Computed values

Pb4SSe3 in Pmmm
functional: WC
remark: doubtful: the gap is so narrow that the bands may be inverted
hole mass (harmonic mean over directions): 0.105 m_e

Co2HfSi2 in I4/mmm, +2% biaxial strain parallel to (110)
functional: HSE06 hybrid DFT
volume: 13 Å³/atom